Calculated properties

| Compound | Symmetry | Method | Remark | Result |
|---|---|---|---|---|
| Rb4Ba2SnSb4 | Cc | r²SCAN+rVV10 | - | ΔE$_{f}$ -0.8 eV atom⁻¹ |
| Na3ScAl2Se6 | C2/m | r2SCAN | - | ⟨V$_{Bader}$⟩(Na) 9.5 Å3; ⟨V$_{Bader}$⟩(Sc) 10.7 Å3; ⟨V$_{Bader}$⟩(Al) 5.8 Å3; ⟨V$_{Bader}$⟩(Se) 35.0 Å3 |
| CaMg$_{2}$Pd$_{2}$ | I4/mmm | r2SCAN | - | principal component of the electric field gradient at the calcium site 2.18 ×10²¹ V/m²; asymmetry parameter η of the Ca EFG tensor 0.00; abs(C$_{Q}$) for Ca 2.15 MHz; highest nuclear quadrupole resonance frequency of calcium 0.461 MHz; principal component of the electric field gradient at the magnesium site 0.22 ×10²¹ V/m²; asymmetry parameter η of the Mg EFG tensor 0.00 |
| LaCoGaN | P4/nmm | r2SCAN | - | color coordinate L* 73; a* coordinate in CIELAB color space -1; CIELAB b* 10; metric chroma C*$_{ab}$ 10 |
| ScZr2Ti | Pmmn | r2SCAN | - | scandium 3d density of states at the Fermi energy per eV per scandium atom 0.95; zirconium 4d density of states at the Fermi energy per eV per zirconium atom 0.91; titanium 3d density of states at the Fermi energy per eV per titanium atom 1.06 |
| Al$_{2}$TiBr$_{8}$ | C2/c | r²SCAN+U+rVV10 | - | C11 24.7 GPa; C12 9.6 GPa; C13 8.9 GPa; C22 17.3 GPa; C23 6.3 GPa; C33 24.4 GPa |
| MgCo$_{2}$Mn$_{4}$O$_{12}$ | C2 | r²SCAN+U+rVV10 | elastically unstable | C46 0.1 GPa |
| CaSc$_{3}$Zr$_{2}$N$_{6}$ | C2/m | r2SCAN | - | real part of the dielectric function at 633 nm 5.1; imaginary relative permittivity (2nk) at 633 nm 0.56 |